| Formula | Symmetry | System | Method | Remark | Result |
|---|---|---|---|---|---|
| MoS$_{2}$ | - | 2D form | optB88-vdW | - | EA 4.5 eV |
| ZrVP | Pnma | (100) surface, 6.6 Å film | DFT (PBEsol) | - | DOS within ~0.2 eV of E$_{F}$ 0.757 states/eV per atom |
| orthorhombic ZnGeN$_{2}$ | Pna2$_{1}$ | (010) facet, 9.7 Å thick film | revPBE | - | EA 4.3 eV |
| Pt$_{3}$NaB | P6/mmm | neutral missing Na atom (14-fold site), 30 atoms/cell | WC | - | DOS within ~0.4 eV of E$_{F}$ 0.301 states/eV per atom |
| Nb2CN | Imm2 | (100) surface, 7.5 Å film | r2SCAN meta-GGA | doubtful: it includes the strain energy of another functional's geometry | surface energy γ 2.9 J m⁻² |
| TiGeO4 | Cmmm | (010) surface, 9.6 Å film | DFT (PBE) | - | EA 7.0 eV |
| Heusler AlRu$_{2}$Ti | Fm$\bar{3}$m | neutral antisite Al on the Ru sublattice, pure-element reservoirs, 32-atom supercell | rev-vdW-DF2 | doubtful: it includes the strain energy of another functional's geometry | E$_{form}$ 0.0 eV |
| Si$_{2}$CGe | P6$_{3}$mc | B-on-C substitution, substitution level 1/8 | r2SCAN meta-GGA | doubtful: it includes the strain energy of another functional's geometry | ΔE$_{sub}$ -1.3 eV |